Relaxed structures from a DFT study of an ordered monolayer of the phosphonic acid C4H11O3P (R-PO(OH)2 → RPO3H* + ½ H2, R = butyl) on bare CoSi2(111), ending in a Si-Co-Si trilayer

They can include metastable forms, forms that only their symmetry keeps from distorting, and reference structures, such as a clean host or a free molecule. Many lattices were held, and may come from another functional. Learned potentials proposed many of the starting structures, and made any amorphous part.

A slab (8 C, 12 Co, 20 H, 6 O, 2 P and 24 Si atoms), relaxed in rev-vdW-DF2 with the first 12 atoms held:
72
Lattice="-7.5057 0 0 0 -6.5001 0 0 0 36" pbc="T T F"
Si -5.629 -3.25 1
Si -1.876 -3.25 1
Si -3.753 0 1
Si 0 0 1
Co -3.753 -4.333 1.766
Co 0 -4.333 1.766
Co -5.629 -1.083 1.766
Co -1.877 -1.083 1.766
Si -5.629 -5.417 2.532
Si -1.877 -5.417 2.532
Si -3.753 -2.167 2.532
Si 0 -2.167 2.532
Si -3.753 -4.391 4.051
Si -0.001 -4.399 4.077
Si -5.623 -1.02 4.052
Si -1.884 -1.02 4.054
Co -3.754 -2.159 4.762
Co -0.002 -2.144 4.787
Co -5.605 -5.427 5.091
Co -1.903 -5.428 5.099
Si -5.63 -3.194 5.381
Si -1.878 -3.196 5.383
Si -0.002 -0.078 5.668
Si -3.75 -0.144 5.789
Si -3.751 -2.496 7.051
Si -0.003 -2.503 7.095
Si -5.576 -5.91 7.411
Si -1.937 -5.924 7.435
Co -5.603 -3.702 7.542
Co -1.905 -3.716 7.538
Co -7.497 -0.407 7.943
Co -3.756 -0.536 8.191
Si -7.5 -4.644 8.481
Si -3.766 -4.653 8.622
Si -1.864 -1.715 8.648
Si -5.625 -1.705 8.661
H -4.145 -0.883 9.638
O -0.062 -4.195 10.241
O -3.8 -4.258 10.303
O -6.225 -1.994 10.288
O -1.301 -1.944 10.315
P -0.013 -2.709 10.767
H -1.496 -5.124 11.051
P -3.679 -5.179 11.597
O -4.569 -6.362 11.655
O -2.119 -5.578 11.668
C -7.456 -2.685 12.548
H -2.724 -2.413 12.56
H -4.434 -2.089 12.579
H -6.547 -0.716 12.607
H -0.809 -0.703 12.721
H -6.549 -3.247 12.83
H -0.819 -3.246 12.935
C -3.944 -4.16 13.065
C -3.651 -2.662 13.102
C -7.41 -1.234 13.062
H -4.986 -4.356 13.37
H -3.325 -4.675 13.823
H -2.581 -0.313 14.205
H -4.343 -0.225 14.364
C -3.543 -2.225 14.569
C -7.311 -1.154 14.586
H -6.391 -5.679 14.661
H -0.662 -5.652 14.744
C -3.443 -0.718 14.758
H -6.406 -1.686 14.929
H -2.67 -2.729 15.026
H -0.663 -1.677 15.046
C -7.27 -6.204 15.071
H -4.422 -2.611 15.121
H -3.33 -0.445 15.82
H -7.217 -6.143 16.169

A slab (8 C, 12 Co, 20 H, 6 O, 2 P and 24 Si atoms), relaxed in rev-vdW-DF2 with the first 12 atoms held:
72
Lattice="-7.5057 0 0 0 -6.5001 0 0 0 36" pbc="T T F"
Si -5.629 -3.25 1
Si -1.876 -3.25 1
Si -3.753 0 1
Si 0 0 1
Co -3.753 -4.333 1.766
Co 0 -4.333 1.766
Co -5.629 -1.083 1.766
Co -1.877 -1.083 1.766
Si -5.629 -5.417 2.532
Si -1.877 -5.417 2.532
Si -3.753 -2.167 2.532
Si 0 -2.167 2.532
Si -7.498 -4.326 4.023
Si -3.738 -4.332 4.022
Si -5.645 -1.089 4.02
Si -1.847 -1.083 4.037
Co -5.625 -5.427 4.9
Co -1.842 -5.397 4.938
Co -3.734 -2.184 4.889
Co -7.496 -2.177 4.967
Si -3.737 -0.001 5.348
Si -5.621 -3.253 5.427
Si -1.892 -3.228 5.512
Si -0.008 -0.004 5.468
Si -6.389 -4.973 7.116
Si -4.447 -1.741 7.11
Si -2.615 -4.981 7.159
Si -0.745 -1.757 7.218
Co -4.524 -6.048 7.353
Co -6.349 -2.803 7.542
Co -0.762 -6.065 7.607
Co -2.634 -2.823 7.749
Si -6.315 -0.617 8.348
Si -4.547 -3.973 8.481
Si -0.684 -3.911 8.496
Si -2.7 -0.587 8.452
O -5.874 -0.455 10.122
O -3.251 -0.285 10.15
O -4.697 -4.618 10.23
O -0.355 -3.843 10.301
H -2.845 -2.853 10.292
P -4.595 -6.13 10.584
H -7.132 -1.152 10.89
O -2.543 -2.902 11.272
P -0.978 -2.937 11.37
O -0.474 -1.45 11.356
C -4.617 -6.371 12.367
H -2.462 -6.314 12.465
H -4.79 -0.958 12.474
H -5.498 -5.856 12.787
H -5.945 -3.51 12.767
H -0.731 -4.689 12.928
C -0.605 -3.596 12.996
C -3.318 -5.989 13.084
H -3.252 -4.891 13.171
C -6.714 -3.225 13.511
H -6.65 -2.127 13.619
H -1.383 -3.217 13.685
H -3.31 -1.248 14.317
C -3.221 -0.155 14.459
H -1.046 -0.142 14.586
H -6.421 -4.985 14.738
H -4.249 -3.625 14.762
C -6.413 -3.886 14.859
H -4.084 -6.357 15.083
C -1.919 -6.344 15.193
H -1.824 -5.266 15.404
C -5.083 -3.435 15.459
H -7.233 -3.655 15.565
H -5.096 -2.355 15.674
H -1.859 -0.377 16.155
H -4.864 -3.962 16.4

A slab (8 C, 12 Co, 20 H, 6 O, 2 P and 24 Si atoms), relaxed in rev-vdW-DF2 with the first 12 atoms held:
72
Lattice="-7.5057 0 0 0 -6.5001 0 0 0 36" pbc="T T F"
Si -5.629 -3.25 1
Si -1.876 -3.25 1
Si -3.753 0 1
Si 0 0 1
Co -3.753 -4.333 1.766
Co 0 -4.333 1.766
Co -5.629 -1.083 1.766
Co -1.877 -1.083 1.766
Si -5.629 -5.417 2.532
Si -1.877 -5.417 2.532
Si -3.753 -2.167 2.532
Si 0 -2.167 2.532
Si -3.751 -4.276 4.042
Si 0 -4.27 4.061
Si -5.644 -1.145 4.064
Si -1.86 -1.144 4.061
Co -5.645 -5.405 4.781
Co -1.861 -5.406 4.782
Co -3.747 -2.171 5.03
Co -0.003 -2.172 5.112
Si -3.753 -6.446 5.322
Si 0 -6.455 5.458
Si -5.636 -3.352 5.688
Si -1.865 -3.359 5.704
Si -5.638 -5.787 7.09
Si -1.872 -5.785 7.098
Si -3.74 -2.703 7.295
Si -0.001 -2.702 7.436
Co -3.752 -0.494 7.44
Co -0.008 -0.494 7.67
Co -5.619 -3.735 7.995
Co -1.877 -3.737 8.029
Si -5.552 -1.442 8.479
Si -1.954 -1.445 8.548
Si -3.754 -4.953 8.578
Si -7.494 -4.952 8.686
O -5.143 -1.337 10.245
O -2.497 -1.223 10.238
O -7.435 -5.054 10.423
H -6.672 -2.046 10.866
P -3.786 -1.528 11.041
O -7.466 -2.57 11.155
P -7.154 -4.063 11.605
O -3.712 -2.978 11.581
H -4.637 -3.508 11.8
H -3.913 -5.867 12.023
H -1.887 -4.332 12.243
O -5.759 -4.203 12.173
C -3.857 -0.392 12.424
C -0.936 -4.406 12.8
H -5.986 -0.494 12.803
H -2.895 -0.504 12.958
H -0.815 -5.457 13.118
C -5.046 -0.686 13.352
H -0.957 -2.405 13.613
H -5.052 -1.757 13.631
C -0.937 -3.443 13.992
H -5.014 -5.268 14.336
H -3.065 -3.591 14.312
C -5.024 -6.333 14.622
H -7.503 -3.549 14.565
C -2.139 -3.666 14.912
H -7.171 -6.413 15.005
H -4.085 -0.027 15.174
H -2.112 -4.697 15.311
C -6.221 -0.121 15.527
H -2.23 -1.629 15.686
H -6.244 -1.179 15.838
C -2.184 -2.664 16.065
H -6.199 -6.002 16.438
H -3.064 -2.825 16.709
H -1.284 -2.743 16.698

A slab (8 C, 12 Co, 20 H, 6 O, 2 P and 24 Si atoms), relaxed in rev-vdW-DF2 with the first 12 atoms held:
72
Lattice="3.7529 6.5001 0 -3.7529 6.5001 0 0 0 36" pbc="T T F"
Si 0 0 1
Si -1.876 3.25 1
Si 1.877 3.25 1
Si 0 6.5 1
Co 0 2.167 1.766
Co -1.877 5.417 1.766
Co 1.876 5.417 1.766
Co 0 8.667 1.766
Si 0 4.333 2.532
Si -1.877 7.583 2.532
Si 1.876 7.583 2.532
Si 0 10.834 2.532
Si 0.006 2.235 4.056
Si -1.877 5.357 4.062
Si 1.877 5.359 4.059
Si -0.005 8.733 4.05
Co -1.875 7.601 4.775
Co 1.875 7.607 4.79
Co 0.009 4.331 5.089
Co -0.008 10.832 5.074
Si 0.003 0.059 5.369
Si -0.003 6.559 5.378
Si -1.883 9.634 5.748
Si 1.881 9.657 5.698
Si -1.876 7.239 7.073
Si 1.893 7.21 7.103
Si 0.007 3.797 7.41
Si -0.008 10.291 7.362
Co 0.008 6.012 7.531
Co 0.018 12.501 7.513
Co 1.882 9.252 8.015
Co -1.893 9.262 8.116
Si -1.87 5.061 8.472
Si 1.896 5.08 8.509
Si -0.028 8.061 8.587
Si 0.01 1.491 8.708
O -1.84 5.243 10.201
O 1.889 5.498 10.269
O -0.216 0.99 10.441
H 0.685 4.395 10.948
P 2.338 6.761 11.095
O 1.113 7.694 11.264
O -0.019 3.872 11.42
P -1.444 4.562 11.543
H 1.238 8.761 11.57
O 1.336 10.011 12.033
H -2.09 6.677 12.389
H -0.362 6.449 12.468
C -1.319 5.948 12.691
C 2.726 6.113 12.728
H -0.108 12.013 12.683
H 1.914 5.384 12.908
H -0.209 1.401 13.668
H 1.788 7.768 13.739
C 2.72 7.182 13.831
C -1.436 5.591 14.176
H -0.568 3.616 14.32
H 0.614 4.92 14.34
H -2.429 5.155 14.372
C -0.379 4.629 14.715
H -1.388 6.538 14.748
H 2.256 5.639 15.29
C 2.793 6.602 15.255
H -3.669 6.374 15.519
H 1.147 7.774 16.077
C -0.361 4.612 16.243
H -1.006 2.004 16.317
C 2.204 7.549 16.298
H 0.389 3.908 16.637
H -0.122 5.611 16.643
H -1.343 4.32 16.65
H 2.254 7.116 17.309

A slab (8 C, 15 Co, 20 H, 6 O, 2 P and 30 Si atoms), relaxed in rev-vdW-DF2 with the first 15 atoms held:
81
Lattice="-9.3821 3.2501 0 0 -6.5001 0 0 0 36" pbc="T T F"
Si -5.629 -3.25 1
Si -1.876 -3.25 1
Si -7.506 0 1
Si -3.753 0 1
Si 0 0 1
Co -3.753 -4.333 1.766
Co 0 -4.333 1.766
Co -5.629 -1.083 1.766
Co -1.877 -1.083 1.766
Co -7.506 2.167 1.766
Si -1.877 -5.417 2.532
Si -7.506 -2.167 2.532
Si -3.753 -2.167 2.532
Si 0 -2.167 2.532
Si -5.629 1.083 2.532
Si -3.737 -4.319 4.018
Si -9.364 -1.08 4.029
Si -5.647 -1.075 4.034
Si -1.87 -1.111 4.041
Si -7.494 2.17 4.041
Co -5.608 1.114 4.811
Co -1.897 -5.438 4.911
Co -3.784 -2.179 4.913
Co -7.523 -2.116 4.992
Co -9.351 1.029 4.99
Si -0.005 -0.021 5.391
Si -5.647 -3.257 5.498
Si -1.888 -3.247 5.465
Si -3.778 0.008 5.456
Si -7.377 0.081 5.655
Si -5.103 1.359 7.108
Si -1.255 -5.034 7.158
Si -3.166 -1.822 7.168
Si -6.858 -1.749 7.259
Si -8.711 1.453 7.256
Co -8.727 -2.846 7.437
Co -1.229 -2.852 7.616
Co -3.102 0.356 7.611
Co -5.014 -2.931 7.671
Co -6.902 0.376 8.029
Si -3.123 -3.993 8.463
Si -1.195 -0.679 8.465
Si -6.942 -3.894 8.585
Si -8.816 -0.774 8.558
Si -4.977 -0.741 8.579
O -3.092 -4.05 10.254
O -7.529 -3.511 10.251
O -8.985 -1.32 10.251
O -0.766 -0.374 10.295
H -5.476 0.672 10.371
P -8.846 -2.813 10.693
H -2.125 0.097 11.124
O -5.218 1.224 11.201
P -3.728 -4.852 11.4
O -2.859 0.383 11.761
H -6.733 -1.857 12.285
H -1.73 -3.083 12.442
H -4.321 -2.887 12.518
C -8.706 -2.745 12.483
H -8.017 -0.696 12.616
C -3.753 -3.782 12.833
H -8.411 2.743 12.811
H -0.309 -5.766 12.923
C -7.649 -1.702 12.885
C -2.342 -3.402 13.307
H -4.329 -4.279 13.633
H -1.855 -4.3 13.728
H -2.726 -1.361 13.888
H -0.227 -1.86 14.162
H -5.363 -0.755 14.154
C -2.354 -2.29 14.357
C -7.295 -1.746 14.371
H -6.705 0.346 14.537
H -6.882 -2.741 14.622
C -6.29 -0.655 14.744
C -0.966 -2.059 14.955
H -8.213 -1.632 14.976
H -3.068 -2.546 15.162
H -0.623 -2.946 15.512
H -0.956 -1.204 15.648
H -6.02 -0.696 15.811

A slab (8 C, 15 Co, 20 H, 6 O, 2 P and 30 Si atoms), relaxed in rev-vdW-DF2 with the first 15 atoms held:
81
Lattice="-9.3821 3.2501 0 0 -6.5001 0 0 0 36" pbc="T T F"
Si -5.629 -3.25 1
Si -1.876 -3.25 1
Si -7.506 0 1
Si -3.753 0 1
Si 0 0 1
Co -3.753 -4.333 1.766
Co 0 -4.333 1.766
Co -5.629 -1.083 1.766
Co -1.877 -1.083 1.766
Co -7.506 2.167 1.766
Si -1.877 -5.417 2.532
Si -7.506 -2.167 2.532
Si -3.753 -2.167 2.532
Si 0 -2.167 2.532
Si -5.629 1.083 2.532
Si -3.782 -4.314 4.026
Si -9.343 -1.099 4.045
Si -5.656 -1.089 4.044
Si -1.871 -1.128 4.046
Si -7.483 2.153 4.08
Co -1.893 -5.43 4.804
Co -5.606 1.083 4.818
Co -3.79 -2.139 4.865
Co -7.514 -2.162 5.075
Co -9.353 0.993 5.059
Si -0.055 -0.031 5.436
Si -1.952 -3.285 5.481
Si -5.57 -3.251 5.716
Si -3.71 0.014 5.655
Si -7.381 0.04 5.784
Si -5.404 1.148 7.025
Si -1.745 -5.299 7.134
Si -3.597 -2.09 7.187
Si -7.129 -1.986 7.399
Si -8.933 1.238 7.397
Co -9.125 -3.025 7.612
Co -1.512 -3.054 7.679
Co -3.633 0.14 8.027
Co -5.353 -3.358 8.084
Co -7.029 0.216 8.231
Si -1.658 -0.906 8.465
Si -9.124 -0.959 8.634
Si -3.274 -4.124 8.71
Si -5.287 -1.229 8.923
Si -7.395 2.469 8.87
O -2.971 -4.059 10.418
O -9.196 -1.327 10.357
O -7.832 -3.546 10.505
H -5.415 0.944 10.645
P -8.958 -2.67 11.133
O -0.852 -0.282 11.228
O -5.197 1.534 11.415
H -1.816 0.146 11.631
P -3.66 -4.684 11.678
H -6.438 -1.463 12.196
O -2.923 0.579 12.158
H -4.113 -2.488 12.447
H -7.66 -0.208 12.441
H -1.593 -2.847 12.528
C -8.394 -2.222 12.774
C -7.285 -1.167 12.843
C -3.662 -3.383 12.913
H -8.063 -3.17 13.235
H -9.286 -1.889 13.335
C -2.232 -3.097 13.396
H -4.31 -3.701 13.748
H -1.821 -4.02 13.846
H -2.526 -1.031 13.947
H -4.884 -0.051 13.858
H -0.038 -1.604 14.076
H -6.212 1.1 14.122
C -6.809 -0.986 14.288
C -2.157 -1.959 14.415
C -5.789 0.138 14.457
H -6.378 -1.94 14.646
C -0.729 -1.758 14.922
H -7.687 -0.789 14.931
H -2.83 -2.178 15.265
H -0.376 -2.641 15.48
H -5.486 0.245 15.51
H -0.649 -0.886 15.589

A slab (8 C, 15 Co, 20 H, 6 O, 2 P and 30 Si atoms), relaxed in rev-vdW-DF2 with the first 15 atoms held:
81
Lattice="-9.3821 3.2501 0 0 -6.5001 0 0 0 36" pbc="T T F"
Si -5.629 -3.25 1
Si -1.876 -3.25 1
Si -7.506 0 1
Si -3.753 0 1
Si 0 0 1
Co -3.753 -4.333 1.766
Co 0 -4.333 1.766
Co -5.629 -1.083 1.766
Co -1.877 -1.083 1.766
Co -7.506 2.167 1.766
Si -1.877 -5.417 2.532
Si -7.506 -2.167 2.532
Si -3.753 -2.167 2.532
Si 0 -2.167 2.532
Si -5.629 1.083 2.532
Si -3.744 -4.308 4.03
Si -9.378 -1.055 4.041
Si -1.861 -1.142 4.017
Si -5.61 -1.089 4.052
Si -7.531 2.154 4.054
Co -1.868 -5.43 4.764
Co -7.495 -2.14 4.928
Co -5.653 1.112 4.922
Co -3.688 -2.174 5.002
Co -0.049 -2.178 5.037
Si -0.022 -6.478 5.418
Si -3.735 0.033 5.369
Si -5.617 -3.23 5.48
Si -7.526 0.001 5.532
Si -1.86 -3.408 5.689
Si -1.888 0.58 7.049
Si -7.555 -2.899 7.189
Si -3.72 -2.916 7.244
Si -5.632 0.355 7.174
Si -0.01 -2.925 7.335
Co -3.714 -0.715 7.455
Co -0.099 -0.735 7.531
Co -5.654 -3.999 7.611
Co -7.481 -0.76 7.727
Co -1.861 -3.926 8.098
Si -3.758 -5.112 8.503
Si -5.53 -1.805 8.459
Si -7.545 1.485 8.512
Si -9.375 -1.914 8.64
Si -1.926 -1.661 8.565
O -4.993 -1.808 10.256
O -2.417 -1.32 10.311
O -7.761 1.86 10.257
H -3.079 -4.035 10.405
O -9.096 -2.384 10.355
P -3.623 -2 11.009
P -8.222 -3.421 11.097
H -6.267 -2.347 11.117
O -3.32 -3.52 11.272
O -6.973 -2.706 11.743
H -5.046 0.367 11.947
H -0.577 -1.37 12.145
H -3.429 0.768 12.529
C -9.129 2.499 12.526
C -3.901 -1.349 12.649
C -4.303 0.127 12.73
H -1.029 -5.536 12.848
H -4.705 -1.988 13.058
H -8.445 1.838 13.087
H -2.997 -1.561 13.245
C -0.247 -6.089 13.399
H -5.86 -4.196 13.506
H -8.804 -2.123 13.565
C -4.892 0.444 14.109
H -5.816 -0.15 14.241
C -5.194 -4.572 14.3
H -4.267 -3.978 14.259
H -1.587 -0.787 14.614
C -0.78 -0.046 14.757
H -4.193 0.102 14.895
H -2.1 -4.839 15.068
H -5.674 -4.38 15.273
H -9.359 2.675 15.303
C -1.293 -5.375 15.594
H -0.486 -4.65 15.792
H -1.688 -5.71 16.565

A slab (8 C, 15 Co, 20 H, 6 O, 2 P and 30 Si atoms), relaxed in rev-vdW-DF2 with the first 15 atoms held:
81
Lattice="-9.3821 3.2501 0 0 -6.5001 0 0 0 36" pbc="T T F"
Si -5.629 -3.25 1
Si -1.876 -3.25 1
Si -7.506 0 1
Si -3.753 0 1
Si 0 0 1
Co -3.753 -4.333 1.766
Co 0 -4.333 1.766
Co -5.629 -1.083 1.766
Co -1.877 -1.083 1.766
Co -7.506 2.167 1.766
Si -1.877 -5.417 2.532
Si -7.506 -2.167 2.532
Si -3.753 -2.167 2.532
Si 0 -2.167 2.532
Si -5.629 1.083 2.532
Si -3.782 -4.334 4.043
Si -9.375 -1.117 4.041
Si -1.905 -1.054 4.026
Si -7.462 2.139 4.049
Si -5.609 -1.107 4.079
Co -3.724 -2.164 4.815
Co -0.013 -2.187 4.821
Co -1.914 -5.367 4.871
Co -7.489 -2.25 5.019
Co -5.628 1.067 5.057
Si -7.555 -0.036 5.48
Si -0.078 -0.037 5.45
Si -1.838 -3.22 5.689
Si -3.682 -0.004 5.736
Si -5.52 -3.23 5.76
Si -3.575 -2.115 7.03
Si -1.742 -5.308 7.195
Si -9.275 1.221 7.157
Si -7.086 -2.035 7.353
Si -5.267 1.184 7.395
Co -9.07 -3.01 7.62
Co -7.284 0.206 7.68
Co -1.807 -3.065 8.089
Co -3.449 -0.132 8.118
Co -5.207 -3.138 8.156
Si -9.204 -0.886 8.51
Si -7.308 2.321 8.626
Si -5.502 -0.882 8.813
Si -1.383 -0.825 8.789
Si -3.462 -4.5 8.92
O -7.735 2.201 10.297
H -5.21 -3.221 10.421
O -5.918 -0.683 10.497
O -0.911 -0.743 10.456
P -8.923 2.666 11.223
O -5.299 -3.005 11.421
O -8.756 -2.408 11.711
P -5.578 -1.499 11.784
H -3.292 -1.125 11.805
H -4.249 1.212 11.976
H -8.916 0.466 12.056
H -7.684 -1.888 12.321
C -4.085 -0.876 12.538
C -8.969 1.454 12.547
H -1.884 -5.812 12.661
H -2.595 -3.445 12.796
O -6.763 -1.433 12.762
C -4.03 0.614 12.878
H -0.581 -1.722 13.022
H -6.922 1.985 13.073
C -2.64 -5.524 13.411
H -3.904 -1.5 13.431
H -4.804 0.867 13.624
C -7.846 1.652 13.582
C -2.485 -4.038 13.718
H -7.605 0.671 14.025
H -1.492 -3.823 14.142
H -8.566 -2.913 14.259
H -2.431 0.378 14.318
H -3.246 -3.696 14.441
C -8.211 2.638 14.695
H -6.2 -3.127 15.071
H -9.061 2.225 15.271
C -7.032 -3.59 15.627
H -6.659 1.977 16.082
H -7.309 -2.906 16.444
